First-principles data

We ran HSE06@PBE on antifluorite K₂PtCl₆ and found that its computed largest energy gap near the Fermi level is 3.194 eV and its computed gap between the highest occupied and lowest unoccupied levels is 3.194 eV.

We ran DFT (PBE) on a (110) slab of tetragonal SrSi₂ (t_film = 6.3 Å) and found that its density of states N(E) averaged over approximately EF ± 0.2 eV is 0.355 states/eV per atom.

When the (11-20) surface of Li2CdZnP2 (R3m) (6.3 Å film) is calculated with DFT (PBE), the computed lowest direct band-gap energy E_dir is 0.959 eV.

When tetragonal NbV₅Ga₂ (P-4m2) is calculated with DFT (PBEsol) (remark: doubtful: it includes the strain energy of another functional's geometry), the heat of formation is -0.2 eV per atom.

When Zr substituting for Hf (Zr_Hf) (next to 6 N) in rhombohedral Hf₂Ti₃CN₄ (R3m) (16.7% Zr doping) is calculated with DFT (PBE), the lattice parameter a is 3.117 Å, the unit-cell edge length c is 37.95 Å, the mean distance between the dopant and its 6 nearest neighbours is 2.262 Å and the relative change in volume per atom is 0.247 %.

We ran hybrid DFT (HSE06) on a (100) slab of orthorhombic Pb₂SnSe₂Te (Imm2) (t_film = 6.5 Å) (remark: doubtful: the step to a band edge, which was taken from another method's bands, may not hold here) and found that its conduction band minimum below the vacuum level is 4.2 eV.

When a neutral Si vacancy (V_Si) in trigonal ordered Ge₀.₇₅Si₀.₂₅ (P3m1) (supercell of 36 atoms, under germanium-rich conditions) is calculated with DFT (r2SCAN) (remark: doubtful: it includes the strain energy of another functional's geometry), the formation enthalpy is 2.8 eV.

When P substituting for Se (P_Se) (site 3 of 3) in trigonal ordered HfSe₁.₅Te₀.₅ (P3m1) (1-in-12 replacement) is calculated with PBE+D3(BJ), the lattice parameter a is 3.737 Å, the unit-cell edge length c is 12.29 Å, the mean distance between the dopant and its 3 nearest neighbours is 2.536 Å and the relative change in volume per atom is -1.874 %.

We ran MACE-MPA-0 (machine-learned potential) on a neutral Cu vacancy (V_Cu) in cubic PtCuNi (F-43m) (24-atom supercell, elemental reference states) and found that its formation enthalpy is -0.9 eV.

We ran DFT (PBE) on trigonal WCrPN (P3m1) (remark: doubtful) and found that its heat of formation is -0.3 eV per atom.

We ran DFT (LDA) on Fe substituting for Li (Fe_Li) in tetragonal LiTi₂O₄ (I4₁/amd) (1-in-4 replacement) (remark: doubtful: it includes the strain energy of another functional's geometry) and found that its energy of substitution is 4.1 eV.

When Sc substituting for Ti (14-fold site) in Ti3Ta3Ru4Cu2 (P-3m1) (16.7% Sc) is calculated with PW91, the density of states N(E) averaged over approximately EF ± 0.4 eV is 0.586 states/eV per atom.

When a neutral Ag vacancy in LiMg3Ag4 (Im-3m) (32-atom cell, from the pure elements) is calculated with DFT (PBE) (remark: doubtful), the formation enthalpy is 0.7 eV.

We ran DFT (PBEsol) on tetragonal CuZnS₂ (P-4m2) and found that its density of states N(E) averaged over approximately EF ± 0.4 eV is 0.585 states/eV per atom.

When Sb substituting for Si in HfSiO4 (I41/amd) (1 in 8) is calculated with PET-OMat-S (machine-learned potential), the energy of substitution is 7.1 eV.

We ran hybrid DFT (HSE06) on a (010) slab of monoclinic ordered Hf₀.₅Zr₀.₅O₂ (Pc) (t_film = 15.7 Å) and found that its computed lowest direct band-gap energy E_dir is 5.308 eV.

We ran DFT (PBEsol) on monoclinic MgCd₂C₃N₆ (C2/m) and found that its Mg–neighbour distance averaged over the 6 closest atoms is 2.203 Å and its Cd–neighbour distance averaged over the 6 closest atoms is 2.361 Å.

When a 2D sheet of orthorhombic InOBr (Pmmn) (1-layer-thick film) is calculated with PBE+D3(BJ), the conduction band minimum below the vacuum level is 4.8 eV.

We ran DFT (PBEsol) on the (001) surface of diamond cubic Si (Fd-3m) (9.5 Å film, hydrogen-capped) and found that its ionization energy is 5.1 eV.

When a (001) slab of monoclinic Ta₃Ge₄Si₂ (C2) (t_film = 13.4 Å) is calculated with DFT (PBEsol), the density of states N(E) averaged over approximately EF ± 0.2 eV is 0.630 states/eV per atom.

When orthorhombic ZnCu₂O₃ (Pmmn) is calculated with MACE-MPA-0 (machine-learned potential), the average volume per atom is 11 A^3/atom.

When the (010) surface of Sn2Ge2C (Cm) (3.9 Å film) is calculated with DFT (PBE), the surface energy per unit area is 0.4 J m⁻².

When orthorhombic BaSrBi (Imm2) is calculated with DFT (PBE), the heat of formation is -0.8 eV per atom.

We ran DFT (r2SCAN) on a (001) slab of orthorhombic MgCuAl₂ (Cmcm) (t_film = 10.6 Å) (remark: doubtful: it includes the strain energy of another functional's geometry) and found that its surface energy per unit area is 1.6 J m⁻².